Computed values

An O atom (neighbours Zn at 1.89 Å (which has 4 O), Zn at 2.02 Å (4 O), Ga at 2.02 Å (5 O), Zn at 2.03 Å (4 O); 3.12 Å from the defect) at an O vacancy with one H 3.6 Å away (charge -1; as H on metal; the missing O was bonded to 4 Zn; the metals nearest to the vacant site are Zn at 1.6 Å, In at 1.6 Å, Zn at 1.9 Å, Zn at 3.3 Å and Zn at 3.5 Å) in a-In–Ga–Zn–O with cation ratio In:Ga:Zn = 1:3:6 was studied in r2SCAN (remark: not checked against measurements; a learned potential made the glass; metals trap two of the electrons, and in HSE06 such forms are almost never as stable as charge +1; without the cell's charged background, about 0.2 eV higher per unit of positive charge; with the core hole its sign may differ), where its O 1s BE shift (initial state only) vs. mean O BE of the defect-free film equals -0.20 eV and its defect-induced initial-state shift in the O 1s binding energy of the same atom equals -0.51 eV.
monoclinic (P21/c) Hf0.5Zr0.5O2 with Sc on 6.25% of cation sites and H on 3.12% of anion sites (fully relaxed Hf15Zr15Sc2O62H2 supercell, one special quasi-random structure) was studied in r2SCAN (remark: not checked against measurements), where its minimum pseudocubic lattice parameter equals 5.137 Å, its intermediate pseudocubic lattice parameter equals 5.187 Å and its longest pseudocubic axis equals 5.311 Å.